amorphous oxide of Ga and Zn in the atomic ratio 1:2, Zn atom (bonded to 4 O; 3.36 Å from the defect) (the higher in coupling of 2 such) at an O vacancy holding one H (charge +1; as H on metal; the missing O was bonded to 1 Ga and 3 Zn; nearest metals Ga at 1.7 Å, Zn at 2.2 Å, Zn at 2.3 Å, Zn at 2.6 Å and Zn at 3.4 Å)
functional: HSE06 on r2SCAN geometries
remark: such values missed their lab check; a learned potential made the glass
QCC C_Q for Zn-67: 22.4 MHz

amorphous oxide of In and Zn in the atomic ratio 1:5, Zn atom (bonded to 5 O; to 4 O without the defect; 3.73 Å from the defect) at interstitial H (charge +1; as a hydroxyl; nearest metals Zn at 2.3 Å, Zn at 2.4 Å, Zn at 2.5 Å, Zn at 2.5 Å and Zn at 2.8 Å)
functional: r²SCAN
remark: such values missed their lab check; a learned potential made the glass
QCC C_Q for Zn-67: -23.5 MHz
electric field gradient asymmetry parameter: 0.51

amorphous oxide of Ga and Zn in the atomic ratio 1:5, Zn atom (bonded to 4 O at 1.91 to 2.08 Å), quenched, defect-free, sample ID 7
functional: r2SCAN with semicore states
remark: such values missed their lab check; a learned potential made the glass
QCC C_Q for Zn-67: -25.9 MHz

amorphous oxide of In and Zn in the atomic ratio 1:3, Zn atom (bonded to 4 O; to 5 O without the defect; 2.66 Å from the defect) at an O vacancy with one H 3.4 Å away (charge -1; as H on metal; the missing O was bonded to 3 In and 1 Zn; the metals nearest to the vacant site are In at 1.7 Å, Zn at 2.0 Å, Zn at 2.2 Å, Zn at 2.7 Å and Zn at 3.0 Å)
functional: LAK on r2SCAN geometries
remark: such values missed their lab check; a learned potential made the glass; it may ionize in a larger cell; metals trap two of the electrons, and in HSE06 such forms are almost never as stable as charge +1
QCC C_Q for Zn-67: 14.9 MHz

amorphous 2:1:3 indium-gallium-zinc oxide, Zn atom (neighbours O at 1.87, 1.94, 1.97 and 2.03 Å; nearest metal Zn at 2.77 Å; 3.44 Å from the defect) at an O vacancy (charge +2; the missing O was bonded to 1 In and 3 Zn; nearest metals Zn at 1.9 Å, Zn at 2.1 Å, In at 2.5 Å, Zn at 2.6 Å and Zn at 3.1 Å)
functional: LAK on r2SCAN geometries
remark: such values missed their lab check; a learned potential made the glass
QCC C_Q for Zn-67: -17.1 MHz
electric field gradient asymmetry parameter: 0.33

amorphous oxide of Ga and Zn in the atomic ratio 2:1, Zn atom (neighbours O at 1.87, 1.92 and 1.93 Å; nearest metal Ga at 3.01 Å; 2.61 Å from the defect) at an O vacancy (charge +2; the missing O was bonded to 2 Ga and 1 Zn; nearest metals Zn at 2.6 Å, Zn at 3.0 Å, Ga at 3.1 Å, Ga at 3.2 Å and Ga at 3.6 Å)
functional: HSE06 on r2SCAN geometries
remark: such values missed their lab check; a learned potential made the glass
QCC C_Q for Zn-67: 53.5 MHz
electric field gradient asymmetry parameter: 0.18

amorphous oxide of In and Zn in the atomic ratio 1:2, Zn atom (bonded to 4 O at 1.90 to 2.11 Å), quenched, defect-free, sample ID 7
functional: r2SCAN with semicore states
remark: such values missed their lab check; a learned potential made the glass
QCC C_Q for Zn-67: 28.0 MHz